{"formula": "orthorhombic KRbAg2O4", "sg": "Amm2, #38", "case": "under 5 GPa", "xc": "DFT-PBEsol", "remark": "without LO-TO splitting", "ω_max(Γ) [cm^-1]": 613}
{"formula": "monoclinic Ca3NF3", "sg": "P21/m, #11", "xc": "DFT-PBEsol", "remark": "without LO-TO splitting", "ω_max(Γ) [cm^-1]": 499}